Calculated properties

r2SCAN+rVV10 predicts that a rutile TiO2 supercell (16 formula units) containing 1 oxygen vacancy and 2 Gd substituting for Ti (stress-free P1 cell, most stable atomic arrangement found, axes from the ideal rutile unit cell (a ≤ b)) (remark: not checked against measurements; the rutile cell is partly reconstructed; the rutile cell can't hold a distortion that may lower it; the cell is polar, so this may be a frozen ferroelectric's response; undoped rutile TiO2 comes out much too soft; includes local shifts around the defects) has an ionic polarization calculated from formal charges of 12.4 μC/cm². DFT-PBEsol gives BaTiO3 in its perovskite form ((001) film clamped to the lattice of SrMoO3, space group Cm, pseudocubic axes a ≤ b) (remark: not checked against measurements; the cell is polar, so this may be a frozen ferroelectric's response) an ionic polarization calculated from formal charges of 22.6 μC/cm². r2SCAN+rVV10 gives TiO2:Y,Li (rutile, 1 Y_Ti + 1 Li_i in 8 f.u.) (stress-free P1 cell, most stable atomic arrangement found, axes from the ideal rutile unit cell (a ≤ b)) (remark: not checked against measurements; the cell is polar, so this may be a frozen ferroelectric's response; undoped rutile TiO2 comes out much too soft; includes local shifts around the defects) an ionic polarization calculated from formal charges of 12.6 μC/cm². DFT (LDA) gives Sr-site-substituted SrTiO3 in the perovskite structure (3 Ba per 4 f.u.) (lowest arrangement found, (111) film clamped to the lattice of SrRuO3, space group Pm, pseudocubic axes a ≤ b ≤ c) (remark: not checked against measurements; for one orientation of the dopants; the cell is polar, so this may be a frozen ferroelectric's response; omits the quantum motion that keeps real SrTiO3 non-polar; includes local shifts around the defects) an ionic polarization calculated from formal charges of 10.4 μC/cm².